Computed values

According to rev-vdW-DF2, the band of the antisymmetric Ge-H stretch of GeH3 bonded to Ge (4 modes per cell) at the reacting site after the step Ge2H6(g) → GeH3* + GeH3* (at neighbouring atoms of two dimers in one row (bare Ge and bare Ge)) on Si (001) (2×1 phase, H-capped elsewhere) (cell area 2.4 nm²) (remark: the product may have lower forms) has an intensity-weighted mean harmonic frequency of 2063 cm⁻¹.
According to rev-vdW-DF2, the band of the O-C stretch of CH3 bonded to O (mixed with the Si-O stretch of O bonded to C and Si; skeletal bend at Si bonded to four O; 8 modes per cell) on alpha-cristobalite SiO$_{2}$ (101) surface carrying 4.9 × 10¹⁴ OCH$_{3}$/cm² (cell area 1.6 nm²) (remark: such values missed their lab check in r2SCAN+rVV10) has an intensity-weighted mean harmonic frequency of 1102 cm⁻¹.